First-principles data

Q: What does DD-RSH-CAM give for a nitrogen-for-oxygen substitution in magnesium aluminate spinel in Fd3̄m, No. 227 (remark: a further charge may be stable; this method missed its lab check)?
A: The lowest stable charge is -1 e.

Task: estimate the DFT (PBEsol) result for the Si-terminated fluorite CoSi2(111) / C11b MoSi2(110) junction (bottom layer first, 4 lower to 3 upper surface cells, strain at most 2.2%, close-packed rows parallel) (remark: the same calculation in r2SCAN missed its lab check; an idealized interface; a lower structure may exist).
Answer: work of adhesion (between the lower CoSi2 and the upper MoSi2) 2.70 J/m²

Task: estimate the a collision-limit estimate on CCSD(T)//PBE0-D3(BJ) result for the gas-phase reaction YPhCl2 → YCl2 + Ph (remark: not checked against measurements).
Answer: log10 of an upper bound on the high-pressure rate constant in s⁻¹ (200 °C) -18.9, log10 of an upper bound on the high-pressure rate constant in s⁻¹ (300 °C) -12.4 and log10 of an upper bound on the high-pressure rate constant in s⁻¹ (400 °C) -7.7

Q: What does ωB97M-V//ωB97X-D3(BJ) give for the gas-phase dissociation iPr-amd⁺ (rearranged) → CH3CHNC(CH3)NCH(CH3)2⁺ + CH3 (parent molecule: the neutral radical of the N,N'-diisopropylacetamidinato ligand) (remark: not checked against measurements)?
A: The dissociation energy at 0 K is 3.59 eV.

Task: estimate the optB88-vdW//rev-vdW-DF2 result for CH₃C(O)CHC(CH₂)O* → CH₃CCHC(CH₂)O* + O* on the Sc/Si-terminated ScSi(010) surface (lattice constants c < a < b) (remark: the same calculation in rev-vdW-DF2 missed its lab check; the program warned about an electronic state; the surface itself rearranges).
Answer: activation barrier from the adsorbed reactant 1.22 eV

Task: estimate the RPBE ΔSCF on r2SCAN+rVV10 geometries result for a C atom (in C6H5CoO; bonded to H, 2 C and Co; one of 5 alike) of reacted CoCp(CO)2 (split into C6H5CoO (on W) and CO (on W)) on pristine W(110) (at a coverage of 0.88/nm²) (remark: its lab check passed, but had no case like this; other products may be lower).
Answer: core-level C 1s binding energy (from the Fermi level, calibrated to one measured line) 284.56 eV

Q: What does HSE06-D3(BJ)//r2SCAN+rVV10 give for the reaction O-H* + Ru(cymene)(chd) → O-Ru(cymene)(chd·H)* (Ru(cymene)(chd) = (1,3-cyclohexadiene)(p-cymene)ruthenium) at a full inhibitor layer of bis(dimethylamino)dimethylsilane (bound by SiMe2(NMe2)2 + H* → SiC4H12N* + C2H7N; 0.7 per nm²) on methylated amorphous SiO₂ with 2.8 × 10¹⁴ Si-CH₃/cm² and 1.4 × 10¹⁴ OH/cm² (SiOCH model) (A = 1.45 nm² per cell) (remark: not checked against measurements; from a constrained structure, not a true saddle; one patch of a glass that a learned potential made; the slab may have a lower form)?
A: The transition-state energy (relative to the separated reactants) is 1.11 eV, the activation barrier (from the adsorbed state) is 2.04 eV and the shift of the transition-state energy by the inhibitor (inhibited less uninhibited surface, each at its best site) is 1.10 eV.

Q: What does RPBE//r2SCAN+rVV10 give for the reaction C2H3O2* + NH3 → AcOH + NH2* at a full inhibitor layer of acetic acid (bound by AcOH → C2H3O2* + ½ H2; 6.7 per nm²) on bare Cu(111) surface (A = 1.48 nm² per cell) (remark: r2SCAN+rVV10 missed its lab check on layers' densities and losses)?
A: The reaction energy (from the separated reactants to the separated products, with the surface annealed) is -0.09 eV.